Computed values

zirconium carbosulfide MAX phase, (11-20) plane strained biaxially by +2.4%, remaining dimensions unchanged by r²SCAN -> N(E) within ~0.2 eV of E_F 0.205 states/eV per atom, strain-induced change in total energy 22.09 meV atom⁻¹, average in-plane stress (tensile positive) 9.073 GPa